DFT results

According to r2SCAN+rVV10, a neutral Ge atom on Ga's site in bare GaAs(110) surface (1.35 nm² slab cell) has an average distance from the germanium atom in the uppermost atomic layer to the host atoms bonded to it of 2.46 Å, a d_mean of the Ge–host bonds, Ge in the 2nd atomic layer of 2.46 Å, an average Ge–host bond length for Ge in the third atomic layer of 2.48 Å, a mean host–Ge bond length, layer 4 of 2.46 Å and a mean Ge-host bond distance (Ge in the 6th atomic layer) of 2.52 Å.